1. gaseous PMe3: PBE0-D3(BJ) P-L bond length (L bound through C) 1.839 Å, intrinsic atomic orbital (IAO) charge of the central P atom 0.57 e, Bader partial charge on the P centre 1.55 e